Calculated properties

At the PET-MAD-S 1.6 (machine-learned potential) level, the (10-10) surface of RuCu2Al6 (P-3m1) (7.1 Å film) shows a surface energy of 1.63 J/m2.
At the PBEsol level, the (11-20) surface of GaAlO3 (R-3) (9.9 Å film) (remark: doubtful: it includes the strain energy of another functional's geometry) shows a surface energy of 1.97 J/m2.
According to PBE, the (110) surface of Ni3Sn4 (C2/m) (3.9 Å film) has a surface energy of 1.00 J/m2.
At the PET-OMat-S+D3(BJ) (machine-learned potential) level, the (110) surface of tetragonal AgO4I (I-42m) (11.1 Å slab) shows a surface energy of 0.29 J/m2.
At the PBE level, the (001) surface of B1 zinc oxide (10.8 Å slab) shows a surface energy of 0.59 J/m2.
At the PBEsol level, the (110) surface of tetragonal Ti2AgZn (P4/mmm) (6.0 Å slab) shows a surface energy of 1.77 J/m2.
At the PET-OMat-S+D3(BJ) (machine-learned potential) level, the (110) surface of rock-salt cesium chloride (Fm-3m) (7.5 Å slab) shows a surface energy of 0.26 J/m2.
According to PBE, the (11-20) surface of ZrNbBSi (R3m) (6.8 Å film) has a surface energy of 2.33 J/m2.
According to PW91, the (110) surface of tetragonal tin diselenide (I-42d) (13.4 Å slab) (remark: doubtful: it includes the strain energy of another functional's geometry) has a surface energy of 0.42 J/m2.
According to PET-OMAD-S (machine-learned potential), the (100) surface of PtNiSi2 (Pmn21) (14.0 Å film) has a surface energy of 1.85 J/m2.
At the PBE+D3 level, the (11-20) surface of rhombohedral Ga5P2As3 (R3m) (6.0 Å slab) (remark: doubtful: it includes the strain energy of another functional's geometry) shows a surface energy of 0.88 J/m2.
At the PBEsol level, the (111) surface of L12 Ni3Fe (Pm-3m) (6.0 Å film) shows a surface energy of 2.41 J/m2.
According to LAK, the (010) surface of HgZn3S4 (Cm) (5.8 Å film) (remark: doubtful: it includes the strain energy of another functional's geometry) has a surface energy of 0.44 J/m2.
According to LDA, the (110) surface of B2 CoFe (Pm-3m) (10.1 Å film) (remark: doubtful: it includes the strain energy of another functional's geometry) has a surface energy of 2.78 J/m2.
According to PBE+D3(BJ), the (100) surface of tetragonal CuZnAl4 (I422) (6.1 Å slab) (remark: doubtful: it includes the strain energy of another functional's geometry) has a surface energy of 1.36 J/m2.
At the LDA level, the (10-10) surface of wurtzite gallium antimonide (P6_3mc) (11.2 Å slab) (remark: doubtful: it includes the strain energy of another functional's geometry) shows a surface energy of 0.57 J/m2.
According to MACE-MPA-0 (machine-learned potential), the (10-10) surface of NiAs-type AuSn (11.5 Å slab) has a surface energy of 0.49 J/m2.
According to r²SCAN, the (101) surface of Sm2O2Te (I4/mmm) (3.8 Å film) (remark: doubtful: it includes the strain energy of another functional's geometry) has a surface energy of 0.69 J/m2.
According to MACE-MPA-0 (machine-learned potential), the (001) surface of monoclinic MgAl (P2/m) (15.1 Å slab) has a surface energy of 0.58 J/m2.
At the EAM (force field) level, the (110) surface of tetragonal PtAu (P4/mmm) (6.0 Å slab) shows a surface energy of 1.44 J/m2.
In experiments on InP (F-43m), the surface energy is 0.86 J/m² (single crystal, (110) face, indentation bend fracture). At the MACE-MPA-0 (machine-learned potential) level, the (11-20) surface of wurtzite indium phosphide (8.4 Å slab) shows a surface energy of 0.51 J/m2.
According to PET-OMat-S (machine-learned potential), the (11-20) surface of rhombohedral Si4C (R3m) (7.0 Å slab) has a surface energy of 0.89 J/m2.
At the WC level, the (110) surface of orthorhombic PtAgCu2 (Pmm2) (4.4 Å slab) (remark: doubtful: it includes the strain energy of another functional's geometry) shows a surface energy of 1.71 J/m2.
According to PBE, the (110) surface of Ti2CN (P4/mmm) (8.5 Å film) has a surface energy of 1.42 J/m2.